DFT results

[r2SCAN] G-phase Co₁₆Si₇Ti₆, (110) surface, 2 Co termination above 2 Ti: work function Φ = 4.51 eV